Relaxed structures from a DFT study of these cases:
- an O vacancy with added F near the interface of amorphous HfO2 on amorphous SiO2 (model 2)
- an O vacancy near the interface of amorphous HfO2 on amorphous SiO2 (model 2)

They can include metastable forms and reference structures, such as a clean host or a free molecule. Learned potentials proposed many of the starting structures, and made any amorphous part.

A periodic cell (FHf40O150Si35, charge +1), relaxed in r2SCAN:
226
Lattice="11 0 0 0 11 0 0 0 24.807" pbc="T T T"
O 3.103 1.708 -0.001
Hf 7.707 1.769 0.319
O 4.955 9.412 0.426
O 7.26 8.061 0.46
O 2.42 9.922 0.451
Hf 1.387 0.754 0.648
O 0.742 7.686 0.697
O 8.708 3.343 1.045
Hf 6.639 4.53 1.081
O 5.323 6.186 1.153
Hf 8.625 9.286 1.287
O 4.548 3.852 1.44
Hf 10.522 4.214 1.464
Hf 4.504 1.868 1.615
O 0.279 2.233 1.626
Hf 3.373 5.558 1.62
O 8.237 0.234 1.723
Hf 5.4 8.065 1.813
O 6.516 2.242 2.025
O 3.369 7.775 1.952
O 1.55 4.509 2.145
Hf 1.54 8.723 2.147
O 0.643 10.682 2.221
O 9.917 8.541 2.496
O 2.733 1.273 2.582
O 7.385 5.275 2.681
O 6.822 9.239 2.84
O 5.086 0.301 2.883
O 10.244 5.509 2.979
Hf 7.046 0.393 3.343
Hf 0.661 1.403 3.517
O 1.153 7.274 3.598
O 3.256 5.684 3.657
O 5.408 7.224 3.919
Hf 1.25 5.189 4.002
Hf 10.102 7.319 4.02
O 2.279 9.663 4.143
Hf 3.608 0.213 4.298
O 10.994 3.213 4.358
Hf 7.179 5.559 4.562
O 7.546 1.793 4.699
O 10.201 0.773 4.778
O 8.234 7.329 4.801
O 7.879 10.165 4.919
O 1.979 1.345 5.035
O 5.496 4.463 5.02
Hf 6.458 8.634 5.011
O 4.465 1.918 5.053
O 10.704 8.892 5.271
O 4.968 10.026 5.259
O 8.099 4.088 5.416
Hf 4.244 6.048 5.394
O 10.949 5.98 5.483
Hf 9.434 2.605 5.641
O 2.416 4.563 5.633
Hf 6.18 2.711 5.949
Hf 1.651 8.978 5.928
Hf 9.465 10.376 6.122
Hf 2.907 2.761 6.192
O 6.263 6.713 6.156
O 3.048 7.521 6.206
O 2.822 10.43 6.836
O 6.042 0.934 7.06
O 8.907 1.095 7.107
O 6.34 8.974 7.062
O 10.003 3.803 7.224
O 4.528 3.159 7.257
Hf 0.054 5.562 7.374
O 0.326 10.136 7.441
Hf 4.87 10.297 7.524
O 4.383 5.719 7.63
O 8.925 8.966 7.576
O 1.822 2.184 7.749
O 0.986 7.535 7.726
O 7.154 3.279 7.754
Hf 7.465 7.4 7.774
O 9.392 6.49 8.054
O 1.832 5.037 8.22
Hf 2.963 6.861 8.323
Hf 1.704 0.236 8.577
Hf 7.315 1.256 8.698
Hf 10.525 8.564 8.738
Hf 5.33 4.171 8.805
O 7.017 5.562 8.812
O 3.892 8.672 8.8
Hf 8.715 4.302 8.928
O 3.611 0.547 9.051
O 6.078 10.645 9.175
Hf 1.51 3.43 9.472
O 10.711 4.612 9.495
O 7.076 8.095 9.539
O 5.877 2.38 9.697
O 8.806 2.434 9.669
O 0.557 1.568 9.757
O 3.511 3.474 9.952
O 1.569 9.531 9.951
O 10.27 10.072 10.184
O 8.178 0.056 10.353
O 2.897 6.743 10.38
O 10.691 7.433 10.435
O 5.158 5.361 10.474
Hf 4.417 1.376 10.763
O 8.648 5.361 10.804
Hf 3.466 8.69 10.844
Hf 9.902 1.081 10.869
Hf 6.823 6.461 10.935
Hf 6.506 9.627 10.86
O 1.482 4.488 11.246
O 4.518 10.351 11.227
O 5.285 7.986 11.314
Hf 10.624 5.412 11.406
Hf 3.471 4.989 11.609
O 2.72 1.684 11.813
O 7.894 8.066 11.823
Hf 0.225 8.958 11.772
O 10.014 3.283 11.917
O 6.083 1.126 11.956
O 0.402 0.399 12.23
O 2.13 9.001 12.605
O 8.675 1.305 12.732
O 4.769 3.864 12.705
O 0.353 7.018 12.741
O 6.49 5.87 12.799
Si 1.662 1.191 12.934
O 7.24 10.106 12.927
O 7.47 3.501 12.964
Si 7.139 0.742 13.05
Si 8.947 2.925 13.073
O 9.79 9.338 13.062
O 2.761 5.957 13.24
Si 8.284 8.819 13.18
Si 6.149 4.409 13.362
O 0.337 4.881 13.756
Si 1.305 6.223 13.84
O 1.157 2.406 13.882
O 2.427 0.192 13.961
Si 2.329 9.611 14.147
O 9.658 3.074 14.514
O 7.914 8.077 14.534
O 6.81 1.128 14.556
Si 0.232 3.487 14.617
O 3.683 8.949 14.675
O 6.121 4.367 14.978
O 1.082 9.292 15.146
O 1.316 6.787 15.361
O 8.345 5.715 15.653
O 5.916 9.894 15.666
Si 6.048 0.485 15.827
Si 8.481 7.331 15.857
O 4.566 1.117 15.967
O 9.997 7.81 16.002
Si 4.628 8.957 15.977
O 0.657 3.837 16.119
Si 0.58 8.053 16.095
Si 7.16 4.706 16.165
O 5.134 7.463 16.251
O 7.737 3.353 16.823
O 2.674 2.545 17.019
O 6.913 0.869 17.134
O 7.582 7.732 17.149
Si 4.079 1.865 17.333
O 3.82 9.503 17.257
O 6.348 5.437 17.354
Si 6.137 7.016 17.446
Si 1.363 3.354 17.495
O 0.884 8.281 17.666
Si 6.855 2.373 17.759
O 5.295 2.851 17.757
O 0.292 2.504 18.34
O 3.921 0.802 18.537
O 1.914 4.555 18.459
Si 3.62 10.235 18.692
O 5.484 7.37 18.847
Si 0.808 9.101 19.089
O 7.425 2.318 19.24
O 2.116 10.011 19.158
O 10.513 10.074 19.221
O 9.822 4.039 19.762
O 4.624 9.639 19.804
Si 10.968 2.564 19.954
Si 2.136 4.525 20.069
Si 5.218 8.2 20.191
O 8.117 10.883 20.168
F 0.872 1.27 20.398
Si 8.069 1.473 20.435
O 0.772 8.16 20.408
O 9.066 8.419 20.436
Si 9.447 9.976 20.443
O 3.6 3.976 20.49
O 7.985 6.074 20.461
O 9.626 1.868 20.595
O 1.008 3.581 20.749
O 1.942 5.969 20.719
Si 9.182 5.035 20.87
O 6.595 8.371 20.982
O 4.243 7.355 21.149
Si 7.959 7.544 21.172
O 10.382 6.014 21.287
Si 0.749 6.852 21.342
O 5.978 4.21 21.67
O 7.246 1.914 21.755
Si 4.392 4.014 21.899
O 10.003 10.337 21.917
O 8.584 4.165 22.103
Si 7.184 3.414 22.394
O 4.211 2.532 22.605
O 3.915 5.328 22.748
Si 4.297 6.931 22.709
O 8.249 7.464 22.774
O 0.934 7.11 22.921
O 3.869 10.783 23.196
O 5.775 7.041 23.321
Si 9.955 10.825 23.448
O 3.451 8.109 23.479
Si 4.219 1.304 23.646
O 0.362 0.513 23.849
O 8.789 0.909 23.763
O 6.861 3.26 23.978
Si 7.245 7.034 23.968
Si 3.678 9.517 24.263
Si 0.959 6.494 24.434
O 9.637 9.608 24.484
O 7.634 5.632 24.597
O 5.508 1.227 24.676
O 10.863 5.31 24.7
O 2.41 5.858 24.76

A periodic cell (FHf40O150Si35, net moment 1 μB), relaxed in r2SCAN:
226
Lattice="11 0 0 0 11 0 0 0 24.807" pbc="T T T"
O 3.098 1.673 -0.002
Hf 7.698 1.772 0.315
O 4.947 9.381 0.43
O 2.414 9.895 0.447
O 7.23 8.029 0.487
Hf 1.383 0.729 0.664
O 0.717 7.689 0.687
O 8.698 3.338 1.037
Hf 6.616 4.509 1.088
O 5.3 6.166 1.14
Hf 8.591 9.276 1.295
O 4.51 3.843 1.424
Hf 10.511 4.207 1.468
Hf 4.494 1.864 1.612
O 0.267 2.215 1.621
Hf 3.342 5.548 1.623
O 8.207 0.232 1.72
Hf 5.383 8.032 1.828
O 3.352 7.754 1.948
O 6.496 2.292 1.993
O 1.53 4.494 2.144
Hf 1.529 8.7 2.151
O 0.631 10.659 2.224
O 9.873 8.524 2.502
O 2.723 1.252 2.575
O 7.363 5.282 2.666
O 6.813 9.224 2.83
O 5.09 0.317 2.883
O 10.218 5.487 2.988
Hf 7.042 0.369 3.362
Hf 0.646 1.392 3.522
O 1.13 7.242 3.565
O 3.237 5.659 3.663
O 5.391 7.208 3.903
Hf 1.236 5.163 4.015
Hf 10.093 7.304 4.03
O 2.272 9.636 4.144
Hf 3.593 0.194 4.295
O 10.995 3.202 4.357
Hf 7.162 5.532 4.556
O 7.532 1.786 4.687
O 10.178 0.765 4.756
O 8.224 7.303 4.816
O 7.873 10.146 4.907
O 1.96 1.322 5.034
O 5.484 4.431 4.996
Hf 6.445 8.607 5.001
O 4.439 1.892 5.061
O 4.965 10.007 5.226
O 10.706 8.887 5.258
O 8.103 4.078 5.404
Hf 4.229 6.011 5.407
O 10.958 5.979 5.489
Hf 9.426 2.595 5.647
O 2.403 4.533 5.642
Hf 6.159 2.68 5.958
Hf 1.644 8.967 5.952
O 6.236 6.671 6.131
Hf 9.461 10.365 6.118
Hf 2.888 2.729 6.215
O 3.038 7.498 6.192
O 2.809 10.414 6.833
O 6.034 0.912 7.037
O 6.329 8.932 7.028
O 8.907 1.085 7.089
O 10.005 3.8 7.21
O 4.518 3.145 7.256
Hf 0.064 5.559 7.392
O 8.903 8.948 7.528
O 0.317 10.12 7.459
Hf 4.857 10.262 7.511
O 4.369 5.698 7.628
O 7.141 3.265 7.745
Hf 7.462 7.361 7.739
O 0.986 7.542 7.73
O 1.82 2.171 7.776
O 9.386 6.479 8.04
O 1.83 5.029 8.241
Hf 2.966 6.865 8.328
Hf 1.706 0.195 8.642
Hf 7.293 1.242 8.707
Hf 10.473 8.571 8.737
Hf 5.321 4.161 8.806
O 7.004 5.545 8.786
O 3.934 8.642 8.762
Hf 8.713 4.285 8.923
O 3.625 0.54 9.04
O 6.073 10.59 9.109
Hf 1.497 3.406 9.49
O 10.707 4.599 9.484
O 7.143 8.074 9.506
O 8.824 2.422 9.643
O 5.873 2.361 9.706
O 0.527 1.54 9.758
O 3.509 3.482 9.96
O 1.689 9.579 10.022
O 10.23 10.014 10.169
O 8.034 0.142 10.374
O 2.913 6.761 10.382
O 10.736 7.42 10.404
O 5.172 5.344 10.48
Hf 9.839 0.987 10.831
Hf 4.415 1.375 10.78
O 8.644 5.38 10.77
Hf 3.492 8.722 10.818
Hf 6.554 9.61 10.792
Hf 6.821 6.472 10.927
O 1.476 4.503 11.244
O 4.592 10.361 11.217
O 5.32 7.977 11.263
Hf 10.616 5.43 11.393
Hf 3.46 5.022 11.598
Hf 0.247 8.995 11.716
O 2.676 1.675 11.758
O 7.922 8.083 11.804
O 9.983 3.372 11.931
O 5.936 1.286 12.137
O 0.373 0.385 12.214
O 2.15 9.001 12.616
O 8.634 1.352 12.695
O 0.329 7.055 12.732
O 4.739 3.952 12.756
O 6.516 5.912 12.807
Si 1.635 1.185 12.891
O 7.223 10.146 12.873
O 7.449 3.541 13.045
O 9.8 9.384 13.032
Si 7.1 0.782 13.053
Si 8.928 2.96 13.068
Si 8.296 8.872 13.143
O 2.747 5.998 13.231
Si 6.132 4.473 13.391
O 0.326 4.916 13.73
O 1.153 2.423 13.822
Si 1.288 6.264 13.815
O 2.416 0.214 13.938
Si 2.335 9.631 14.136
O 9.668 3.074 14.509
O 7.919 8.144 14.513
O 6.896 1.079 14.611
Si 0.235 3.507 14.553
O 3.689 8.99 14.702
O 6.081 4.467 15.014
O 1.098 9.33 15.16
O 1.3 6.813 15.347
O 8.336 5.77 15.656
O 5.912 9.898 15.748
Si 8.478 7.391 15.83
Si 6.069 0.489 15.854
O 4.58 1.133 15.963
O 0.727 3.864 16.041
O 9.995 7.86 15.998
Si 4.611 8.97 16.014
Si 0.581 8.083 16.081
Si 7.147 4.769 16.18
O 5.119 7.477 16.302
O 7.7 3.393 16.819
O 2.609 2.434 17.057
O 7.592 7.798 17.131
O 6.89 0.906 17.181
Si 4.07 1.848 17.337
O 3.782 9.489 17.297
Si 1.339 3.338 17.431
O 6.387 5.495 17.411
Si 6.166 7.077 17.477
O 0.888 8.287 17.662
Si 6.817 2.422 17.764
O 5.248 2.886 17.759
O 0.113 2.598 18.209
O 1.886 4.492 18.449
O 3.972 0.785 18.547
Si 3.585 10.241 18.718
O 5.566 7.472 18.889
Si 0.798 9.091 19.088
O 7.404 2.378 19.243
O 2.061 10.073 19.16
O 10.51 10.067 19.233
O 9.576 4.317 19.548
Si 10.542 3.002 19.666
O 4.515 9.634 19.879
Si 2.056 4.423 20.065
O 8.121 10.914 20.123
Si 5.189 8.23 20.247
F 1.639 1.556 20.312
Si 8.106 1.5 20.388
O 9.693 1.875 20.416
O 0.79 8.114 20.383
Si 9.435 10.008 20.444
O 3.491 3.873 20.527
O 7.814 6.207 20.507
O 9.009 8.466 20.471
O 0.827 3.447 20.61
O 1.813 5.837 20.746
Si 9.033 5.181 20.815
O 4.243 7.28 21.138
O 6.52 8.511 21.095
Si 7.876 7.661 21.246
O 10.264 6.078 21.288
Si 0.682 6.822 21.347
O 5.929 4.131 21.61
O 7.321 1.896 21.738
Si 4.351 3.951 21.897
O 9.998 10.386 21.909
O 8.531 4.193 21.995
Si 7.168 3.398 22.353
O 4.199 2.476 22.608
O 3.894 5.274 22.738
Si 4.283 6.875 22.711
O 8.216 7.526 22.827
O 0.916 7.092 22.912
O 3.868 10.74 23.196
O 5.767 6.969 23.312
O 3.457 8.075 23.465
Si 9.948 10.83 23.459
Si 4.214 1.257 23.655
O 8.809 0.936 23.768
O 0.37 0.481 23.854
O 6.859 3.247 23.936
Si 7.222 7.008 23.997
Si 3.672 9.477 24.268
Si 0.942 6.491 24.435
O 9.591 9.611 24.477
O 7.634 5.604 24.596
O 5.506 1.202 24.676
O 10.849 5.302 24.702
O 2.394 5.856 24.757

A periodic cell (FHf40O150Si35, net moment 1 μB), relaxed in HSE06:
226
Lattice="11 0 0 0 11 0 0 0 24.807" pbc="T T T"
O 3.15 1.669 0.007
Hf 7.746 1.773 0.333
O 4.97 9.38 0.449
O 7.274 8.031 0.507
O 2.441 9.896 0.455
Hf 1.43 0.739 0.685
O 0.727 7.681 0.763
O 8.746 3.336 1.045
Hf 6.634 4.509 1.091
O 5.316 6.165 1.141
Hf 8.629 9.287 1.293
O 4.522 3.855 1.421
Hf 10.545 4.215 1.467
Hf 4.533 1.88 1.621
O 0.305 2.22 1.635
Hf 3.355 5.557 1.615
O 8.222 0.231 1.743
Hf 5.412 8.025 1.835
O 6.525 2.342 1.97
O 3.381 7.758 1.961
O 1.552 4.507 2.146
Hf 1.571 8.713 2.183
O 0.662 10.667 2.231
O 9.865 8.537 2.532
O 2.756 1.25 2.575
O 7.382 5.288 2.662
O 6.814 9.223 2.849
O 5.129 0.359 2.912
O 10.257 5.494 2.988
Hf 7.071 0.342 3.392
Hf 0.646 1.393 3.532
O 1.143 7.267 3.612
O 3.243 5.668 3.655
O 5.412 7.19 3.908
Hf 1.248 5.176 4.014
Hf 10.095 7.301 4.037
O 2.287 9.64 4.142
Hf 3.606 0.202 4.294
O 10.994 3.193 4.363
Hf 7.156 5.53 4.55
O 7.529 1.777 4.699
O 10.17 0.764 4.755
O 8.223 7.291 4.811
O 7.872 10.13 4.926
O 1.966 1.318 5.031
O 5.483 4.425 4.99
Hf 6.446 8.595 5.014
O 4.427 1.893 5.078
O 4.962 9.996 5.226
O 10.699 8.886 5.263
O 8.083 4.065 5.397
Hf 4.229 5.995 5.405
O 10.958 5.966 5.49
Hf 9.412 2.592 5.644
O 2.42 4.526 5.625
Hf 1.641 8.941 5.931
Hf 6.15 2.679 5.963
O 6.239 6.665 6.135
Hf 9.465 10.363 6.13
Hf 2.881 2.726 6.223
O 3.028 7.477 6.188
O 2.787 10.384 6.826
O 6.024 0.902 7.035
O 6.309 8.921 7.04
O 8.902 1.082 7.085
O 9.972 3.801 7.21
O 4.513 3.146 7.252
Hf 0.04 5.547 7.392
O 8.889 8.94 7.522
O 0.297 10.104 7.454
Hf 4.833 10.252 7.513
O 4.354 5.689 7.622
O 7.127 3.262 7.745
O 0.972 7.523 7.721
O 1.807 2.157 7.778
Hf 7.444 7.361 7.759
O 9.37 6.481 8.04
O 1.806 5.007 8.227
Hf 2.944 6.848 8.314
Hf 1.676 0.175 8.628
Hf 7.268 1.236 8.697
Hf 10.458 8.546 8.727
Hf 5.3 4.164 8.809
O 6.982 5.542 8.791
O 3.908 8.621 8.751
Hf 8.689 4.274 8.927
O 3.603 0.509 8.993
O 6.025 10.604 9.128
Hf 1.472 3.391 9.49
O 10.684 4.591 9.471
O 7.142 8.077 9.527
O 8.793 2.406 9.641
O 0.485 1.523 9.734
O 5.849 2.359 9.681
O 3.486 3.482 9.952
O 1.663 9.557 10.003
O 10.203 9.982 10.149
O 8.016 0.114 10.34
O 2.893 6.744 10.366
O 10.721 7.408 10.399
O 5.156 5.328 10.492
Hf 4.401 1.333 10.714
Hf 9.803 0.943 10.798
O 8.623 5.401 10.755
Hf 3.46 8.703 10.801
Hf 6.52 9.61 10.808
Hf 6.793 6.475 10.939
O 1.448 4.495 11.233
O 5.291 7.97 11.243
O 4.551 10.335 11.211
Hf 10.592 5.437 11.374
O 2.639 1.598 11.646
Hf 3.43 5.018 11.595
Hf 0.22 8.981 11.712
O 7.853 8.094 11.849
O 9.93 3.416 11.909
O 0.352 0.288 12.145
O 5.917 1.25 12.066
O 2.127 8.978 12.609
O 8.589 1.359 12.661
O 0.292 7.028 12.737
Si 1.606 1.12 12.783
O 4.69 3.962 12.781
O 6.479 5.915 12.816
O 7.199 10.174 12.898
Si 7.052 0.808 13.042
Si 8.864 2.973 13.012
O 7.383 3.535 12.978
O 9.769 9.374 13.015
O 2.708 5.995 13.222
Si 8.262 8.896 13.167
Si 6.093 4.476 13.387
O 1.062 2.394 13.591
O 0.314 4.892 13.765
Si 1.256 6.246 13.823
O 2.385 0.21 13.878
Si 2.3 9.631 14.119
O 9.606 3.058 14.448
Si 0.189 3.421 14.437
O 6.766 1.191 14.567
O 7.916 8.211 14.564
O 3.648 9.031 14.729
O 6.1 4.452 15.007
O 1.063 9.316 15.126
O 1.262 6.806 15.347
O 8.318 5.828 15.657
O 5.821 10.059 15.727
Si 5.997 0.643 15.868
O 0.747 3.5 15.932
Si 8.475 7.439 15.867
Si 4.584 9.068 16.028
O 4.546 1.348 16.117
O 9.991 7.888 16.065
Si 0.58 8.089 16.087
Si 7.141 4.818 16.172
O 5.127 7.591 16.305
F 1.148 0.989 16.518
O 7.729 3.476 16.842
O 6.918 0.994 17.145
Si 1.183 2.466 17.071
O 7.584 7.836 17.164
O 3.794 9.587 17.328
O 6.333 5.548 17.362
O 2.714 2.779 17.494
Si 6.146 7.127 17.472
Si 4.129 1.999 17.56
O 0.952 8.311 17.652
Si 6.925 2.473 17.813
O 5.37 2.935 17.994
O 0.098 2.526 18.239
O 2.151 5.022 18.614
O 3.963 0.84 18.669
Si 3.623 10.278 18.775
O 5.548 7.474 18.894
Si 0.868 9.063 19.099
O 7.643 2.38 19.221
O 2.114 10.06 19.236
O 10.591 10.044 19.266
O 9.688 4.349 19.58
Si 10.666 3.052 19.692
O 4.581 9.655 19.901
Si 2.182 4.495 20.18
O 8.255 10.948 20.155
Si 5.23 8.236 20.26
Si 8.275 1.53 20.419
O 0.867 8.048 20.362
O 9.85 1.932 20.512
O 1.033 3.396 20.479
O 7.89 6.207 20.521
O 9.076 8.471 20.509
Si 9.527 10.001 20.48
O 3.602 3.882 20.599
Si 9.114 5.192 20.839
O 1.892 5.813 21.027
O 6.582 8.501 21.071
O 4.291 7.297 21.165
O 10.321 6.096 21.34
Si 7.934 7.659 21.258
Si 0.724 6.848 21.432
O 6.026 4.139 21.641
O 7.422 1.919 21.726
O 10.098 10.376 21.939
Si 4.46 3.96 21.957
O 8.618 4.205 22.019
Si 7.263 3.402 22.369
O 4.289 2.478 22.647
Si 4.335 6.896 22.735
O 4.019 5.281 22.806
O 8.255 7.534 22.841
O 0.876 7.21 22.987
O 3.913 10.741 23.213
O 5.809 7.054 23.332
O 3.482 8.083 23.477
Si 10.006 10.833 23.483
Si 4.275 1.25 23.679
O 8.837 0.906 23.783
O 0.409 0.518 23.876
O 6.928 3.232 23.942
Si 7.259 7.024 24.009
Si 3.702 9.479 24.284
Si 0.945 6.525 24.47
O 9.665 9.614 24.501
O 7.636 5.605 24.585
O 5.555 1.192 24.703
O 10.866 5.323 24.709
O 2.4 5.882 24.752

A periodic cell (FHf40O150Si35, net moment 1 μB), relaxed in HSE06:
226
Lattice="11 0 0 0 11 0 0 0 24.807" pbc="T T T"
O 3.069 1.721 0.052
Hf 7.676 1.778 0.314
O 4.902 9.425 0.425
O 2.375 9.925 0.438
O 7.172 8.093 0.48
O 0.761 7.663 0.634
Hf 1.363 0.75 0.691
O 8.699 3.345 0.99
Hf 6.619 4.563 1.051
O 5.304 6.203 1.149
Hf 8.593 9.276 1.299
O 4.555 3.86 1.464
Hf 10.526 4.2 1.463
Hf 4.492 1.874 1.645
Hf 3.363 5.554 1.648
O 8.21 0.229 1.707
O 0.256 2.221 1.665
Hf 5.358 8.077 1.824
O 3.341 7.765 1.949
O 6.511 2.225 2.018
O 1.546 4.492 2.15
Hf 1.504 8.688 2.128
O 0.633 10.662 2.242
O 9.891 8.497 2.479
O 2.721 1.258 2.605
O 7.393 5.261 2.649
O 6.806 9.239 2.827
O 5.073 0.303 2.892
O 10.236 5.463 2.993
Hf 7.035 0.379 3.348
O 1.13 7.229 3.537
Hf 0.663 1.386 3.552
O 3.24 5.663 3.681
O 5.402 7.209 3.898
Hf 1.246 5.15 4.019
Hf 10.109 7.291 4.024
O 2.277 9.624 4.155
Hf 3.599 0.174 4.318
O 0.009 3.187 4.382
Hf 7.173 5.509 4.536
O 7.544 1.766 4.696
O 10.196 0.757 4.776
O 8.232 7.283 4.784
O 7.896 10.131 4.889
O 5.495 4.418 4.983
Hf 6.469 8.596 4.993
O 1.978 1.309 5.062
O 4.454 1.879 5.07
O 4.985 9.993 5.236
O 10.723 8.871 5.254
O 8.099 4.057 5.405
Hf 4.253 6.001 5.414
O 10.98 5.979 5.487
O 2.411 4.515 5.644
Hf 9.43 2.576 5.653
Hf 6.174 2.669 5.963
Hf 1.661 8.946 5.96
O 6.263 6.649 6.114
Hf 9.471 10.341 6.108
Hf 2.915 2.721 6.225
O 3.055 7.477 6.203
O 2.837 10.386 6.841
O 6.053 0.898 7.04
O 6.356 8.899 7.021
O 8.926 1.056 7.089
O 10.019 3.787 7.203
O 4.551 3.143 7.257
Hf 0.1 5.528 7.388
O 8.928 8.914 7.51
O 0.35 10.078 7.464
Hf 4.891 10.238 7.512
O 4.403 5.685 7.636
Hf 7.49 7.326 7.729
O 1.012 7.507 7.731
O 1.874 2.147 7.794
O 7.168 3.233 7.753
O 9.422 6.457 8.031
O 1.866 5.005 8.242
Hf 2.996 6.84 8.333
Hf 1.752 0.162 8.646
Hf 7.323 1.219 8.696
Hf 10.492 8.527 8.721
Hf 5.352 4.135 8.822
O 7.035 5.512 8.782
O 3.97 8.614 8.76
Hf 8.75 4.255 8.925
O 3.666 0.502 9.05
O 6.114 10.561 9.099
Hf 1.545 3.385 9.5
O 10.749 4.574 9.467
O 7.206 8.032 9.501
O 8.864 2.387 9.635
O 5.909 2.331 9.718
O 0.573 1.516 9.751
O 3.551 3.472 9.976
O 1.75 9.555 10.036
O 10.284 9.973 10.149
O 8.081 0.099 10.335
O 2.972 6.74 10.388
O 10.792 7.399 10.397
O 5.224 5.303 10.506
O 8.69 5.371 10.742
Hf 9.886 0.928 10.789
Hf 4.475 1.325 10.79
Hf 3.553 8.697 10.812
Hf 6.619 9.567 10.77
Hf 6.87 6.439 10.936
O 1.519 4.494 11.241
O 5.38 7.945 11.248
O 4.669 10.325 11.216
Hf 10.662 5.421 11.376
Hf 3.505 5.004 11.62
O 2.723 1.623 11.734
Hf 0.316 8.964 11.704
O 7.977 8.043 11.8
O 10.015 3.425 11.923
O 0.427 0.317 12.172
O 5.976 1.258 12.185
O 8.701 1.352 12.601
O 2.216 8.969 12.615
O 0.372 7.014 12.738
O 4.775 3.969 12.815
O 6.588 5.885 12.822
O 7.303 10.12 12.819
Si 1.672 1.132 12.853
Si 7.195 0.752 13.02
Si 8.957 2.956 13.022
O 7.466 3.495 13.011
O 9.863 9.348 13.012
Si 8.361 8.844 13.125
O 2.776 5.979 13.248
Si 6.19 4.457 13.418
O 1.151 2.374 13.739
O 0.377 4.874 13.769
Si 1.318 6.226 13.834
O 2.45 0.195 13.925
Si 2.428 9.61 14.123
O 9.679 3.034 14.467
Si 0.249 3.433 14.516
O 7.98 8.146 14.507
O 7.163 0.983 14.599
O 3.837 9.042 14.635
O 6.214 4.434 15.042
O 1.228 9.286 15.175
O 1.311 6.775 15.368
O 8.42 5.804 15.686
Si 8.541 7.423 15.839
O 6.06 9.878 15.805
Si 6.337 0.454 15.862
O 4.884 1.156 15.897
O 0.73 3.65 16.027
O 10.048 7.923 16.001
Si 4.702 9.014 15.985
Si 0.641 8.074 16.094
Si 7.251 4.79 16.218
O 5.153 7.512 16.316
O 3.173 2.921 16.618
O 7.876 3.455 16.878
O 7.641 7.828 17.128
O 7.171 0.896 17.171
Si 4.32 1.96 17.178
Si 1.706 3.19 17.196
O 3.796 9.58 17.191
O 6.444 5.531 17.412
Si 6.214 7.112 17.476
O 0.923 8.288 17.679
F 1.284 1.775 17.782
Si 7.074 2.396 17.79
O 5.514 2.83 17.811
O 10.235 2.606 18.227
O 3.817 0.929 18.326
O 1.846 4.302 18.353
Si 3.583 10.358 18.59
O 5.614 7.542 18.882
Si 0.846 9.082 19.108
O 2.122 10.053 19.159
O 7.571 2.359 19.297
O 10.575 10.083 19.294
O 9.491 4.421 19.723
O 4.619 9.817 19.703
Si 10.324 3.036 19.821
Si 1.938 4.275 19.968
Si 5.194 8.392 20.174
O 8.183 10.952 20.245
O 0.811 3.197 20.414
O 0.807 8.083 20.386
O 3.39 3.827 20.507
O 8.993 8.504 20.47
Si 9.492 10.021 20.495
Si 8.087 1.518 20.558
O 1.599 5.701 20.584
O 7.716 6.297 20.608
O 9.618 1.992 20.816
Si 8.926 5.284 20.961
O 4.191 7.501 21.071
O 6.491 8.661 21.076
Si 0.647 6.77 21.322
Si 7.819 7.781 21.265
O 10.156 6.183 21.436
O 5.819 4.187 21.641
O 7.142 1.944 21.791
Si 4.233 4.023 21.87
O 10.078 10.348 21.959
O 8.395 4.268 22.096
Si 7.039 3.454 22.401
O 3.778 5.419 22.575
Si 4.227 7 22.619
O 4.087 2.584 22.665
O 8.135 7.685 22.849
O 1.039 6.981 22.864
O 3.814 10.827 23.205
O 5.701 7.019 23.263
O 3.419 8.165 23.431
Si 9.94 10.848 23.485
O 8.728 0.889 23.739
Si 4.159 1.339 23.681
O 0.317 0.578 23.894
O 6.778 3.294 23.991
Si 7.142 7.094 23.978
Si 3.637 9.543 24.258
Si 1.006 6.445 24.409
O 9.63 9.633 24.517
O 7.584 5.69 24.555
O 5.462 1.253 24.679
O 10.904 5.27 24.689
O 2.451 5.821 24.763
